Task: estimate the DFT-r2SCAN result for Si substituting for Al at the (112)[1-10] symmetric tilt grain boundary in θ-CuAl2 (one solute atom per 0.83 nm²) (remark: not checked against measurements).
Answer: ΔE_seg for the lowest-energy segregation site, bulk CuAl₂ substitutional reference (negative = attractive) -0.07 eV